DFT results

α-cristobalite SiO2(101) with 4.9 single silanols per nm², band of the O-H stretch of weakly hydrogen-bonded OH bonded to Si (one mode per cell) at the reacting site after the step O-MoCl4* + H2O → O-MoCl3(OH)* + HCl (earlier: MoCl5 binds at O-H and loses Cl as HCl), 1.6 nm² cell
functional: rev-vdW-DF2
remark: the product may have lower forms
mean length of the stretching bonds: 0.985 Å

Si(100)-(2×1):H with one H bonded to each Si of every dimer, band of the symmetric Si-Cl stretch of Cl bonded to Si (mixed with the motion of the slab's own bonds; Si-Si stretch of Si bonded to three Cl and Si; one mode per cell) at the reacting site after the step Si-H* + SiCl4 → Si-SiCl3* + HCl, 1.2 nm² cell
functional: rev-vdW-DF2
remark: the product may have lower forms
mean length of the stretching bonds: 2.067 Å

hydroxylated (0001) surface of α-Al2O3 at a bridging OH coverage of 15.3 nm⁻², band of the C-C stretch of CH bonded to two C (the higher in wavenumber of 2 such; one mode per cell) at the reacting site after the step O-H* + Hf(MeCp)2Me(OMe) → O-Hf(MeCp)2(OMe)* + CH4, 1.4 nm² cell
functional: r2SCAN+rVV10
remark: the product may have lower forms
mean length of the stretching bonds: 1.383 Å
Cartesian force constant between the bond's two atoms (along the bond): 34.1 eV/Å²
share of the named motion in the band: 49 %

adsorbate-free monoclinic HfO2(-111), band of the C-H stretch of CH3 bonded to N (mixed with the symmetric C-H stretch of CH3 bonded to Si; the 2nd highest in wavenumber of 3 such; one mode per cell) at the reacting site after the step SiMe3(NMe2) → SiMe3* + NMe2*, 1.3 nm² cell
functional: r2SCAN+rVV10
remark: the product may have lower forms
mean length of the stretching bonds: 1.095 Å
Cartesian force constant between the bond's two atoms (along the bond): 28.8 eV/Å²